Simulation summary

splitting of surface-bound HCHO into surface-bound CH2 and O on the ruthenium (0001) surface already carrying 1.9 cyclopentadienyl ligands per square nanometer, 1.59 nm² cell by rev-vdW-DF2 (remark: this method missed its lab check on clean surfaces' barriers) => activation energy from the adsorbed reactant 0.92 eV, transition-state energy relative to the separately adsorbed products 1.91 eV
bare (110) surface of GaAs, etch step *GaF + HF(g) → *GaF-F + H (on 1 As) (HF splitting its H-F bond; once the site has reacted with 1 HF), 1.35 nm² cell by rev-vdW-DF2//r²SCAN+rVV10 (remark: not checked against measurements; other bonds change too; the product isn't quite the equation's) => reaction energy from separated reactants to product -0.59 eV